Simulation summary

## C (Fd3̄m), substitutional Au atom (AuC), charge -1, spin 1, about C3v symmetry, nucleus: C with 4 C at 1.52 to 1.55 Å, 3.94 Å from the atom with the most spin, mean of 6 alike
r²SCAN on HSE06 geometries results
integrated spin magnetization in the atom's Voronoi volume: 0.031 electrons